ZrFe₄Al₈ (#12), neutral Zr antisite on the Al site (Zr(Al)) (14-fold site), cell size N_atoms = 26
functional: HSE06
electronic density of states near the Fermi level (within about 0.4 eV): 0.315 states/eV per atom
electron spin polarization in an energy window around EF: -18.74 %
net magnetic moment of the simulation cell (spin only): 16.34 μ_B
maximum spin magnetic moment on a single atom: 2.573 μ_B

TaNbSnTe₆ (#8)
functional: BEEF-vdW
electronic density of states near the Fermi level (within about 0.4 eV): 0.572 states/eV per atom

Sc₅Co₂Au (#69), neutral Co antisite on the Au site (Co(Au)), cell size N_atoms = 32
functional: LDA
electronic density of states near the Fermi level (within about 0.4 eV): 1.064 states/eV per atom

Hf2ZrNbN4 (I-4m2), neutral N vacancy (next to 3 Hf, 1 Nb and 2 Zr), 32-atom cell
functional: r²SCAN+SOC
electronic density of states near the Fermi level (within about 0.4 eV): 0.364 states/eV per atom

Pt₅Pd₃ (#123), neutral vacant Pd site (Vac(Pd)) (site 2 of 2), cell size N_atoms = 32
functional: r²SCAN+SOC
electronic density of states near the Fermi level (within about 0.4 eV): 1.372 states/eV per atom

Zr₅ZnPb₃ (#193)
functional: r²SCAN
electronic density of states near the Fermi level (within about 0.4 eV): 0.660 states/eV per atom

Ti₃Ir₂NiGa₃ (#189)
functional: MVS
electronic density of states near the Fermi level (within about 0.4 eV): 0.346 states/eV per atom

La4Po3Te (Pm-3m)
functional: HSE06
electronic density of states near the Fermi level (within about 0.4 eV): 0.656 states/eV per atom
highest phonon frequency at q = 0 for the cell used in the calculation: 134.8 cm⁻¹
mixing enthalpy with respect to Fm3̄m LaPo and Fm3̄m LaTe: 6.011 meV/atom

Pd₃Ge (#62)
functional: GGA-PBEsol
electronic density of states near the Fermi level (within about 0.4 eV): 0.275 states/eV per atom

ZrPtSe2Te2 (P-3m1), V substituting for Pt, 1 in 4
functional: rVV10
electronic density of states near the Fermi level (within about 0.4 eV): 0.394 states/eV per atom
electron spin polarization in an energy window around EF: 13.21 %
net magnetic moment of the simulation cell (spin only): 0.770 μ_B
maximum spin magnetic moment on a single atom: 1.057 μ_B

ordered SrMg₀.₅Zn₀.₅ (#123), Li-for-Zn substitution (Li(Zn)), doped with 10% lithium
functional: r²SCAN
electronic density of states near the Fermi level (within about 0.4 eV): 0.778 states/eV per atom

Si11C3 (Cm), Sn substituting for Si (site 7 of 11), 1 in 33
functional: HISS+SOC
electronic density of states near the Fermi level (within about 0.4 eV): 0.074 states/eV per atom

HfSnSe₄ (#2)
functional: rVV10
remark: doubtful: it relaxed to a cell whose proportions differ from the given one's by over 8%
electronic density of states near the Fermi level (within about 0.4 eV): 0.383 states/eV per atom
Hill shear modulus: 13.45 GPa
E_VRH: 35.64 GPa
νH: 0.324

MgNi (#194)
functional: r²SCAN+rVV10
electronic density of states near the Fermi level (within about 0.4 eV): 0.724 states/eV per atom

K₈Na₃Tl₁₃ (#166), neutral vacant K site (Vac(K)) (16-fold site), cell size N_atoms = 24
functional: LDA
remark: doubtful: the average over energy may be far from the value at the Fermi level itself, and can even change the other way
electronic density of states near the Fermi level (within about 0.4 eV): 0.514 states/eV per atom

Mg₁₄GaSn (#187), neutral vacant Mg site (Vac(Mg)) (next to 2 Ga and 10 Mg), cell size N_atoms = 32
functional: r²SCAN+rVV10
electronic density of states near the Fermi level (within about 0.4 eV): 0.391 states/eV per atom

Ca₃AuAl₃Ge₂ (#157), neutral B in an interstitial position (Bᵢ), cell size N_atoms = 27
functional: rev-vdW-DF2
electronic density of states near the Fermi level (within about 0.4 eV): 0.270 states/eV per atom

HfNi₂Si₂ (#129)
functional: GGA-PBEsol
electronic density of states near the Fermi level (within about 0.4 eV): 0.454 states/eV per atom

PtPdSn₄ (#123), Au-for-Pt substitution (Au(Pt)), sublattice concentration 1/4
functional: LDA
electronic density of states near the Fermi level (within about 0.4 eV): 0.407 states/eV per atom

HfTaPd₆ (#194), neutral vacant Ta site (Vac(Ta)), cell size N_atoms = 48
functional: HSE12
electronic density of states near the Fermi level (within about 0.4 eV): 0.165 states/eV per atom

B33 HfPt
functional: r²SCAN+SOC
electronic density of states near the Fermi level (within about 0.4 eV): 0.453 states/eV per atom

Zn12In (C2/m), neutral In-on-Zn antisite (site 3 of 3), 26-atom cell
functional: HSEsol
electronic density of states near the Fermi level (within about 0.4 eV): 0.267 states/eV per atom

B₃N₂As (#156)
functional: GAM
electronic density of states near the Fermi level (within about 0.4 eV): 0.076 states/eV per atom

Cs₂MgPbAs₂ (#115)
functional: r²SCAN
electronic density of states near the Fermi level (within about 0.4 eV): 0.186 states/eV per atom

TiAu8 (I4/mmm), Pt substituting for Au (next to 11 Au and 1 Ti), 1 in 24
functional: TM
electronic density of states near the Fermi level (within about 0.4 eV): 0.678 states/eV per atom

SrZn₃Ga₉ (#2)
functional: HSE06
electronic density of states near the Fermi level (within about 0.4 eV): 0.295 states/eV per atom

Sr4Pt3Ga (Pmm2), neutral Sr vacancy (next to 6 Pt), 32-atom cell
functional: BLYP
electronic density of states near the Fermi level (within about 0.4 eV): 0.462 states/eV per atom

LaYGaAl (#216), Ge-for-Al substitution (Ge(Al)), sublattice concentration 1/16
functional: HSE06
electronic density of states near the Fermi level (within about 0.4 eV): 0.339 states/eV per atom

HfNbTi2O8 (Pmm2)
functional: r²SCAN+D3(BJ)
electronic density of states near the Fermi level (within about 0.4 eV): 0.400 states/eV per atom

Y₃Al₂ (#127)
functional: r²SCAN+D3(BJ)-ATM
electronic density of states near the Fermi level (within about 0.4 eV): 1.058 states/eV per atom

enargite-type Cu₃SbS₄, Br-for-S substitution (Br(S)) (site 2 of 3), sublattice concentration 1/16
functional: GGA-PBEsol
electronic density of states near the Fermi level (within about 0.4 eV): 0.378 states/eV per atom

ordered Sn₀.₃₇₅Ge₀.₅₆₂₅Si₀.₀₆₂₅ (#8), neutral vacant Sn site (Vac(Sn)) (site 6 of 6), cell size N_atoms = 32
functional: GGA-PBEsol
remark: doubtful: it relaxed to a cell whose proportions differ from the given one's by over 8%
electronic density of states near the Fermi level (within about 0.4 eV): 0.237 states/eV per atom